crystal  symmetry  theory  static relative permittivity
triclinic Na₂H₄Te₂O₇  P1̄  r2SCAN meta-GGA  10.0
monoclinic Cs₂U₂O₇  C2/m  r2SCAN meta-GGA  12.7